Computed values

compound & space group & system & theory & result \\
\hline
monoclinic CoAg$_{2}$Cu & P2/m & using the CoNi$_{2}$Cu cell parameters & GGA-PBEsol & DOS near E$_{F}$ (about ±0.2 eV) 0.582 states/eV per atom; mean magnitude of the group velocity on the Fermi surface 4.272 10⁵ m/s; spin polarization ratio near the Fermi energy -46.43 %; largest atomic spin magnetic moment 1.141 μB; free-carrier plasma energy averaged over all directions 6.571 eV; product of resistivity and electron mean free path, averaged over directions 7.968 10⁻¹⁶ Ω m² \\
tetragonal NiCu$_{5}$ & P4/mmm & [100] axis strained uniaxially by +0.5% & GGA-PBE & DOS near E$_{F}$ (about ±0.2 eV) 0.477 states/eV per atom; E$_{strained}$ − E$_{unstrained}$ 0.264 meV per atom; uniaxial stress (+ tensile, − compressive) 0.839 GPa \\
tetragonal SrGaSO$_{2}$ & P4/mmm & using the SrFeSO$_{2}$ cell parameters & GGA-PBE & DOS near E$_{F}$ (about ±0.2 eV) 0.949 states/eV per atom \\
hexagonal TaN & P6$_{3}$/mmc & - & optB86b-vdW & DOS near E$_{F}$ (about ±0.2 eV) 0.165 states/eV per atom; mean magnitude of the group velocity on the Fermi surface 4.090 10⁵ m/s \\
B2 HfRu & Pm$\bar{3}$m & - & GGA-PBE & DOS near E$_{F}$ (about ±0.2 eV) 0.231 states/eV per atom; mean magnitude of the group velocity on the Fermi surface 6.962 10⁵ m/s \\
GeSi2C2Sn & Imm2 & at 6 GPa & PBEsol+D3 & DOS near E$_{F}$ (about ±0.2 eV) 0.234 states/eV per atom \\
hexagonal FeNbS$_{4}$ & P$\bar{6}$m2 & biaxially strained by +3% in the (0001) plane & rev-vdW-DF2 & DOS near E$_{F}$ (about ±0.2 eV) 0.751 states/eV per atom; spin polarization ratio near the Fermi energy -20.68 %; largest atomic spin magnetic moment 1.639 μB; E$_{strained}$ − E$_{unstrained}$ 17.59 meV per atom; average of the two in-plane principal stresses (tension taken as positive) 5.192 GPa \\
Ta6Mo & C2/m & +3% uniaxial strain along [010] & GGA-PBEsol & DOS near E$_{F}$ (about ±0.2 eV) 1.110 states/eV per atom; E$_{strained}$ − E$_{unstrained}$ 8.822 meV per atom; uniaxial stress (+ tensile, − compressive) 5.476 GPa \\